We ran DFT-LDA on Fe$_{4}$As$_{3}$PTe$_{4}$ (space group P1) (remark: doubtful: it includes the strain energy of another functional's geometry) and found that its ΔH$_{mix}$ relative to FePTe (P21/c) and FeAsTe (P21/c) is 5.448 meV atom⁻¹.